Computed values

With r2SCAN, we obtain for Cr<sub>8</sub>Al [I4/mmm] an E<sub>f</sub> of 0.22 eV/atom. Calculations on ZrSn<sub>3</sub>S<sub>5</sub>Te<sub>3</sub> [P3m1] with HSE06+D3(BJ) (remark: doubtful: it includes the strain energy of another functional's geometry) yield an E<sub>f</sub> of -0.62 eV/atom.